{"compound": "NbPd", "system": "(101) slab, about 9 Å thick ({111} on the underlying cubic axes)", "method": "hybrid DFT (HSE06)", "calculated band gap Eg [eV]": 0.00}